| Compound | Space group | Functional | Heat of formation [eV per atom] |
|---|---|---|---|
| CuScS₂ | P3m1, no. 156 | HSE06 | -1.49 |